Calculated properties

1. H interstitial in an amorphous Sn-Zn mixed oxide (Sn:Zn = 1:1 by moles of metal): HSE06 (relaxed in HSE06) (remark: a learned potential made the glass; not checked against measurements; the RPA puts such levels lower in energy; some of its traps are shallow in r2SCAN, and may ionise in a larger cell) standard deviation over samples of the transition level (+1/-1, between each charge's most stable site) 0.22 eV
2. hydrogen interstitial (H_i) in a-In-Al-Zn-O with In:Al:Zn = 3:1:2: DD-PBE0 (remark: a learned potential made the glass; not checked against measurements) standard deviation over samples of the transition level (+1/-1, between each charge's most stable site, counting only the hydride at -1) 0.07 eV
3. vacant O site in amorphous Ga–Zn oxide (Ga:Zn = 5:1): HISS (remark: a learned potential made the glass; not checked against measurements) standard deviation over samples of the transition level (+2/0, between each charge's most stable site) 0.13 eV
4. interstitial H in amorphous In-Ga-Sn-Zn oxide (In:Ga:Sn:Zn = 2:1:1:2): DFT (r2SCAN) (remark: a learned potential made the glass; not checked against measurements; the RPA puts such levels lower in energy) standard deviation over samples of the transition level (+1/-1, between each charge's most stable site, counting only the hydride at -1) 0.19 eV
5. interstitial H in amorphous In-Ti oxide (In:Ti = 5:1): HSE06 (relaxed in HSE06) (remark: a learned potential made the glass; not checked against measurements; the RPA puts such levels lower in energy; single trapped electrons weren't searched, and may be lower in hybrids) standard deviation over samples of the transition level (+1/-1, between each charge's most stable site, counting only the hydride at -1) 0.12 eV, standard deviation over samples of the transition level (+1/-1, between each charge's most stable site) 0.05 eV